Simulation summary

Calculations on an O atom (bonded to 2 In and 1 Ga; to 2 In, 1 Ga and 1 Zn without the defect; 3.00 Å from the defect) at interstitial H (charge -1; as a hydroxyl; nearest metals Ga at 2.6 Å, Ga at 2.6 Å, Zn at 3.1 Å, Zn at 3.1 Å and Zn at 3.2 Å) in a-InGaZnO₄ model prepared by cooling at 3 K/ps with DFT (r2SCAN) (remark: not checked against measurements; a learned potential made the glass; metals trap two of the electrons, and in HSE06 such forms are almost never as stable as charge +1; includes a lasting rearrangement of the glass; without the cell's charged background, about 0.2 eV higher per unit of positive charge; with the core hole its sign may differ) yield an initial-state O 1s binding-energy shift (relative to its element's mean in the defect-free film) of -0.27 eV and an initial-state O 1s binding-energy shift (relative to the same atom without the defect) of -0.15 eV.